DFT results

| formula | space group | method | formation energy referenced to the Pnma phases of ZrPdGe and HfPdGe [meV per atom] |
|---|---|---|---|
| monoclinic Ge4 Hf1 Pd4 Zr3 | Pm | r2SCAN+D3(BJ)+SOC | -0.002 |